Simulation summary

When non-crystalline Ta<sub>0.91</sub>Hf<sub>0.09</sub>O<sub>2.455</sub> is calculated with r2SCAN+rVV10 (remark: a learned potential made the glass), the site-averaged Hf Born charge is 5.31 e, the site-averaged O Born charge is -2.48 e and the site-averaged Ta Born charge is 6.14 e.
When non-crystalline AlLaO<sub>x</sub>N<sub>y</sub> (Al:La = 95:5, O:N = 50:50) is calculated with r2SCAN+rVV10 (remark: a learned potential made the glass), the site-averaged Al Born charge is 2.65 e, the site-averaged La Born charge is 4.00 e, the site-averaged N Born charge is -2.41 e and the site-averaged O Born charge is -2.11 e.
We ran r2SCAN+rVV10 on non-crystalline La<sub>0.41</sub>Zr<sub>0.3</sub>Ta<sub>0.29</sub>O<sub>1.94</sub> (remark: a learned potential made the glass) and found that its site-averaged La Born charge is 4.31 e, its site-averaged O Born charge is -2.56 e, its site-averaged Ta Born charge is 5.75 e and its site-averaged Zr Born charge is 5.04 e.
When non-crystalline Ta<sub>0.62</sub>Ge<sub>0.17</sub>Ti<sub>0.13</sub>Hf<sub>0.08</sub>O<sub>2.31</sub> is calculated with r2SCAN with HSE06's shift (remark: a learned potential made the glass), the calculated E<sub>g</sub> (Tauc) is 4.522 eV and the RI at 633 nm is 2.039.
When non-crystalline Ta<sub>0.58</sub>Ge<sub>0.25</sub>Zn<sub>0.09</sub>Al<sub>0.08</sub>O<sub>2.16</sub> is calculated with r2SCAN+rVV10 (remark: a learned potential made the glass), the Cahill-Watson-Pohl minimum thermal conductivity at T = 300 K is 0.78 W/m-K, the high-temperature amorphous limit of thermal conductivity (Cahill–Pohl) is 0.84 W/m-K, the v<sub>L</sub> is 4.07 km/s and the shear wave speed is 2.28 km/s.
We ran r2SCAN+rVV10 on non-crystalline Ge<sub>24</sub>S<sub>13</sub>Sb<sub>19</sub>Se<sub>44</sub> (remark: a learned potential made the glass; this method failed its lab check; its conductivities tend to be low) and found that its AF thermal conductivity at 300 K is 0.156 W/m-K and its thermal diffusivity a (T = 300 K) is 0.115 mm²/s.
When Cl<sub>i</sub> in non-crystalline O<sub>0.625</sub>Al<sub>0.25</sub>Hf<sub>0.125</sub> (mean value for the sites sampled) is calculated with hybrid DFT (HSE06) (remark: this method missed its lab check; a learned potential made the glass; only 2 of 6 sites gave a value), the vertical defect level above E<sub>v</sub>, charge state 0 to +1 is -0.36 eV and the E<sub>CBM</sub> − ε<sub>vert</sub>(0→+1) is 6.00 eV.
We ran r2SCAN+rVV10 on non-crystalline C–H (81 at.% C and 19 at.% H, ρ = 2.482 g/cm³) (remark: a learned potential made the glass) and found that its P is 7.2 GPa.